DFT-r2SCAN predicts that a neutral Al-on-Ga antisite (site 1 of 5) in InGa5Al2P8 (Pm) (32-atom cell, from the pure elements) has a ΔE<sub>f</sub> of -0.46 eV.
DFT-r2SCAN predicts that a neutral silicon monovacancy (v<sub>Si</sub>) (next to 1 Co, 3 Ni and 6 Si) in V<sub>2</sub>CoNi<sub>2</sub>Si<sub>4</sub> (P3m1) (36-atom supercell) (remark: doubtful) has a near-Fermi-level density of states (DOS, window half-width ≈ 0.4 eV) of 0.573 states/eV per atom.
DFT-PBEsol predicts that Gd substituting for In in chalcopyrite CuInS2 (I-42d) (1 in 8) has a M<sub>tot</sub> per cell of 7 Bohr magnetons and a highest spin moment of any atom of 6.860 Bohr magnetons.
r2SCAN+rVV10 predicts that NiRh<sub>7</sub>Pd<sub>2</sub> (C2) has a near-Fermi-level density of states (DOS, window half-width ≈ 0.4 eV) of 1.388 states/eV per atom, a spin polarization near E<sub>F</sub> of -3.05 % and a highest spin moment of any atom of 1.012 Bohr magnetons.
DFT-PBEsol predicts that a neutral Ge vacancy (site 1 of 9) in Ge9Si5 (Cm) (42-atom cell) (remark: doubtful: the moment doesn't fit the electron count, so bands are partly filled on this k-mesh) has a M<sub>tot</sub> per cell of 0.512 Bohr magnetons and a highest spin moment of any atom of 0.067 Bohr magnetons.
r2SCAN+rVV10 gives a neutral palladium-on-zinc antisite defect (Pd<sub>Zn</sub>) in NbPd<sub>5</sub>Zn (P4/mmm) (28-atom supercell) a near-Fermi-level density of states (DOS, window half-width ≈ 0.4 eV) of 0.456 states/eV per atom.
DFT-r2SCAN predicts that the (010) PdTeSe surface (P2<sub>1</sub>/m) (5.9 Å thick film) has a specific surface energy of 0.67 J/m^2.
DFT-PBEsol gives the (010) Be<sub>2</sub>Zn<sub>3</sub>SSe<sub>4</sub> surface (Cm) (3.8 Å thick film) a CBM depth below vacuum of 3.05 eV.
DFT-r2SCAN gives a neutral As vacancy in Mo2AsS2 (P-1) (30-atom cell, from the pure elements) a ΔE<sub>f</sub> of 1.75 eV.
DFT-r2SCAN predicts that Ga<sub>5</sub>AlAs<sub>3</sub>Sb<sub>3</sub> (Pm) has an a of 7.248 Å, a b of 4.185 Å and a c-axis length of 10.24 Å.
DFT-PBEsol gives MgZr<sub>2</sub>N<sub>3</sub> (Pnma) a bulk modulus B of 231 GPa.
DFT-r2SCAN predicts that bismuth at the tellurium position (Bi<sub>Te</sub>) (6-fold site) in AgTeO<sub>3</sub> (P2<sub>1</sub>/m) (sublattice concentration 1/8) has a M<sub>tot</sub> per cell of 1 Bohr magnetons and a highest spin moment of any atom of 0.343 Bohr magnetons.
DFT-r2SCAN predicts that La4RuZn2 (C2/m) has an a of 11.67 Å, a b of 5.276 Å, a c-axis length of 7.877 Å, a ρ of 7.187 g/cm3, a mean NN distance of 2.770 Å and a β (conventional cell) of 131.4 °.
vdW-DF-C09 predicts that LiSr<sub>4</sub>Nb<sub>3</sub>O<sub>12</sub> (Im-3m) (remark: doubtful: it includes the strain energy of another functional's geometry) has a formation energy from the elements of -3.19 eV/atom.
DFT-r2SCAN predicts that the (100) CaIrFeGe<sub>2</sub> surface (I-4m2) (8.1 Å thick film) (remark: doubtful: it includes the strain energy of another functional's geometry) has a specific surface energy of 1.23 J/m^2.
PET-OMat-S (machine-learned potential) predicts that Au<sub>5</sub>Ag<sub>6</sub>Cu (Immm) has an average volume per atom of 17.4 Å^3/atom.